{"formula": "Na₃AlBi₂", "sg": "Ibam, No. 72", "xc": "r2SCAN+rVV10", "nearest-neighbour bond length d(Al–Bi) [Å]": 2.82, "nearest-neighbour bond length d(Na–Bi) [Å]": 3.13}
{"formula": "YPd2Al2", "sg": "P4/nmm", "xc": "DFT-r2SCAN", "nearest-neighbour bond length d(Pd–Al) [Å]": 2.44, "nearest-neighbour bond length d(Y–Pd) [Å]": 3.24}
{"formula": "BaMo(PO₄)₂", "sg": "P3̄, No. 147", "xc": "r2SCAN+U", "nearest-neighbour bond length d(P–O) [Å]": 1.51, "nearest-neighbour bond length d(Mo–O) [Å]": 2.02, "nearest-neighbour bond length d(Ba–O) [Å]": 2.90}
{"formula": "La2CoCuGe4", "sg": "Amm2", "xc": "DFT-r2SCAN", "nearest-neighbour bond length d(Co–Ge) [Å]": 2.34, "nearest-neighbour bond length d(Cu–Ge) [Å]": 2.37, "nearest-neighbour bond length d(La–Ge) [Å]": 3.20}
{"formula": "Sr₁₃Al₆Si₈O", "sg": "C2/m, No. 12", "xc": "DFT-r2SCAN", "nearest-neighbour bond length d(Sr–O) [Å]": 2.42, "nearest-neighbour bond length d(Al–Si) [Å]": 2.46, "nearest-neighbour bond length d(Sr–Si) [Å]": 3.25, "nearest-neighbour bond length d(Sr–Al) [Å]": 3.28}
{"formula": "Y₆NiGe₂", "sg": "P6̄2m, No. 189", "xc": "DFT-r2SCAN", "nearest-neighbour bond length d(Y–Ni) [Å]": 2.88, "nearest-neighbour bond length d(Y–Ge) [Å]": 3.04}
{"formula": "BaAu₃Ga", "sg": "P4/nmm, No. 129", "xc": "DFT-r2SCAN", "nearest-neighbour bond length d(Au–Ga) [Å]": 2.49, "nearest-neighbour bond length d(Ba–Au) [Å]": 3.51}
{"formula": "Ba₃(BO₃)₂ (barium orthoborate)", "sg": "C2/m, No. 12", "xc": "DFT-r2SCAN", "nearest-neighbour bond length d(B–O) [Å]": 1.38, "nearest-neighbour bond length d(Ba–O) [Å]": 2.63}